Calculated properties

Compound, Symmetry, Case, Method, Remark, Result
Pb2SbAsO4I2, "Amm2, #38", -, r²SCAN, doubtful: two programs disagree under PBEsol, me* 0.37 m_0
NaScPb2O6, "R3, #146", (10-10) in-plane biaxial strain of +1%, HSE12s, -, computed minimum direct band gap 2.011 eV
NbAs, I41md, -2% biaxial strain in the (110) plane, vdW-DF3-opt2, -, lowest Γ-point phonon frequency excluding acoustic modes (imaginary reported as negative) 149.8 1/cm
Ir2CoAl3, P-3m1, -, AM05, -, density of electronic states g(E) within roughly 0.2 eV on either side of the Fermi level 0.468 states/eV per atom
CuPt4, "I4/m, #87", (001) in-plane biaxial strain of -1.6%, r²SCAN+SOC, -, average volume per atom 14 Å³/atom
Na2YBiTe4, "P2/m, #10", +2% biaxial (100) strain at constant perpendicular cell length, PBEsol, -, lowest Γ-point phonon frequency excluding acoustic modes (imaginary reported as negative) 35.62 1/cm; ε∞ (isotropic average) 9.887; zero-frequency electronic refractive index (directional average) 3.144
In5N2As3, "R3m, #160", under 3 GPa, PBEsol, -, average volume per atom 22 Å³/atom
CoNiPd, "Imm2, #44", -, PBEsol, -, density of electronic states g(E) within roughly 0.2 eV on either side of the Fermi level 0.917 states/eV per atom; average vF 3.199 10⁵ m/s; electron spin polarization in an energy window around EF -68.52 %; Hill shear modulus 95.79 GPa; E_Hill 250.7 GPa; maximum spin magnetic moment on a single atom 1.900 μB